With PBEsol, we obtain for the band of the Si-H stretch of SiH bonded to Ge and two Si (one mode per cell) at the reacting site after the step SiH4(g) → SiH3* + H* (at the two atoms of one dimer (bare Si and bare Ge)) on (001) face of silicon (2×1 structure, rest of the surface covered with H) (2.4 nm² cell) (remark: the product may have lower forms) a mean length of the stretching bonds of 1.506 Å.

With r²SCAN+rVV10, we obtain for the band of the O-H stretch of hydrogen-bonded OH bonded to Si (the lower in wavenumber of 2 such; one mode per cell) at the reacting site after the step O-H* + SiMe2(NMe2)2 → O-SiMe(NMe2)2* + CH4 on (101)-oriented alpha-cristobalite SiO2 with 4.9 Q3 Si-OH surface sites per nm² (1.6 nm² cell) (remark: the product may have lower forms) a mean length of the stretching bonds of 1.019 Å, a Cartesian force constant between the bond's two atoms (along the bond) of 26.3 eV/Å² and a hydrogen-bond length from H to N of 1.65 Å.